Pt6AuMn [Fm-3m]
functional: HSE06
remark: not the ground state
bulk modulus B: 222 GPa